Simulation summary

Calculations on AgCuZn2 [Fm-3m] with PET-OMAD-S (machine-learned potential) yield an enthalpy of formation of -0.05 eV atom⁻¹. Calculations on IO4Sb3 [P4/mmm] with LAK (remark: doubtful: it includes the strain energy of another functional's geometry) yield an enthalpy of formation of -1.17 eV atom⁻¹. Calculations on Hf2S3Se2TeTi [Cm] with r2SCAN+SOC (remark: doubtful: it includes the strain energy of another functional's geometry) yield an enthalpy of formation of -1.47 eV atom⁻¹. With r²SCAN, we obtain for AgCdPt3 [P2/m] an enthalpy of formation of -0.16 eV atom⁻¹. Calculations on Hf3SeTe [Cmcm] with r2SCAN+rVV10 (remark: doubtful: it includes the strain energy of another functional's geometry) yield an enthalpy of formation of -0.88 eV atom⁻¹. With AM05, we obtain for Cd2S3SeZn2 [Pm] an enthalpy of formation of -0.64 eV atom⁻¹. With HSE06, we obtain for RuTa2Ti2 [I4/mmm] an enthalpy of formation of -0.33 eV atom⁻¹. With SG4, we obtain for BaCaS4Sr2 [P2/m] (remark: doubtful: it includes the strain energy of another functional's geometry) an enthalpy of formation of -2.04 eV atom⁻¹. Calculations on MgP2 [Pna21] with MS-PBEl yield an enthalpy of formation of -0.45 eV atom⁻¹. Calculations on CaInLi2S4 [I-42m] with HSE06 yield an enthalpy of formation of -1.11 eV atom⁻¹. With PET-OMAD-S+D3(BJ) (machine-learned potential), we obtain for bismuth selenide bromide [P63mc] an enthalpy of formation of -0.66 eV atom⁻¹. Calculations on Mn2CoSn3 [Cmmm] with r²SCAN yield an enthalpy of formation of -0.05 eV atom⁻¹. Calculations on CsTaOBr2Cl2 [C2] with LDA (remark: doubtful: it includes the strain energy of another functional's geometry) yield an enthalpy of formation of -1.99 eV atom⁻¹. Calculations on B2CSe [I-42d] with r²SCAN yield an enthalpy of formation of 0.02 eV atom⁻¹. Calculations on Sb4VW [Cm] with PBEsol yield an enthalpy of formation of 0.02 eV atom⁻¹. Calculations on Hf3Mg3NiPd5 [Cmm2] with optB88-vdW (remark: doubtful: it includes the strain energy of another functional's geometry) yield an enthalpy of formation of -0.67 eV atom⁻¹. With LAK, we obtain for ordered In0.2Al0.8Sb [I-4] an enthalpy of formation of -0.26 eV atom⁻¹. Calculations on CrB-type vanadium monoboride with HSE06 yield an enthalpy of formation of -1.00 eV atom⁻¹. When it is measured, the formation enthalpy is -33.1 kcal/mol, or -0.718 eV/atom (298 K). Calculations on Y4Hf3ZrAs4 [C2/m] with PET-OMat-S (machine-learned potential) yield an enthalpy of formation of -0.95 eV atom⁻¹. With HSE06, we obtain for YNbAl4 [F-43m] an enthalpy of formation of -0.45 eV atom⁻¹. Calculations on Ag2GeSnTe4 [Fmm2] with HSE06 yield an enthalpy of formation of -0.14 eV atom⁻¹. Calculations on La2ZnIn3 [Cm] with PBEsol yield an enthalpy of formation of -0.52 eV atom⁻¹. With r2SCAN-L, we obtain for Ni2AgSn [Cmcm] (remark: doubtful: it includes the strain energy of another functional's geometry) an enthalpy of formation of 0.01 eV atom⁻¹. With MS0, we obtain for Sc2CuSi2 [P4/mbm] an enthalpy of formation of -0.60 eV atom⁻¹. With r2SCAN+SOC, we obtain for Nb2Si [P-62m] an enthalpy of formation of -0.55 eV atom⁻¹. Calculations on VN [P-62m] with LDA yield an enthalpy of formation of -1.43 eV atom⁻¹. In the lab, VN (Fm-3m) shows a formation enthalpy of -217.2 kJ/mol (298 K). Calculations on AuLaScSi2 [I-4m2] with LDA (remark: doubtful: it includes the strain energy of another functional's geometry) yield an enthalpy of formation of -0.82 eV atom⁻¹. With OFR2, we obtain for Al2PtRhTi2 [P-6m2] an enthalpy of formation of -0.85 eV atom⁻¹. With r²SCAN, we obtain for ordered MoGe0.4Si0.6 [P4/mmm] an enthalpy of formation of 0.05 eV atom⁻¹. Calculations on Ga2In3Rh [Immm] with PBEsol yield an enthalpy of formation of -0.16 eV atom⁻¹. Calculations on CdHg2SnTe4 [I-4] with r2SCAN+D3(BJ)-ATM yield an enthalpy of formation of -0.17 eV atom⁻¹. Calculations on ordered TaAs0.75P1.25 [P1] with PBEsol yield an enthalpy of formation of -0.66 eV atom⁻¹.